Calculated properties

| compound | case | theory | remark | result |
|---|---|---|---|---|
| amorphous GaZnO_x (Ga/Zn = 2/1) | O atom (bonded to 2 Ga and 1 Zn; 3.14 Å from the defect) at interstitial H (charge -1; as a hydroxyl; nearest metals Ga at 2.4 Å, Ga at 2.6 Å, Ga at 2.9 Å, Zn at 3.0 Å and Ga at 3.1 Å) | LAK on r²SCAN geometries | such values missed their lab check; a learned potential made the glass; metals trap two of the electrons | quadrupole coupling C_Q of ¹⁷O -2.68 MHz |
| In-Ga-Zn oxide (amorphous, 3:2:1 metal atomic ratio) | O atom (bonded to 3 In and 1 Ga; 3.66 Å from the defect) at an O vacancy (charge +2; the missing O was bonded to 4 In; nearest metals In at 2.4 Å, In at 2.4 Å, In at 2.6 Å, In at 2.7 Å and Ga at 3.3 Å) | r2SCAN | such values missed their lab check; a learned potential made the glass; includes a lasting rearrangement of the glass | quadrupole coupling C_Q of ¹⁷O -2.67 MHz; field-gradient asymmetry η 0.51 |
| amorphous GaZnO_x (Ga/Zn = 5/1) | O atom (bonded to 3 Ga; 2.52 Å from the defect) at an O vacancy holding two H (charge 0; as two H on metals; the missing O was bonded to 3 Ga; nearest metals Ga at 1.7 Å, Ga at 1.9 Å, Ga at 2.3 Å, Ga at 3.3 Å and Ga at 3.4 Å) | HSE06 on r²SCAN geometries | such values missed their lab check; a learned potential made the glass | quadrupole coupling C_Q of ¹⁷O 4.53 MHz |